DFT results

diffusion of the Ti self-interstitial along the (011) twin boundary in C54 TiSi2, lattice parameters labelled so that a < b < c | RPBE (remark: not checked against measurements) | segregation energy relative to the same defect in bulk TiSi2 (negative = favourable) -1.59 eV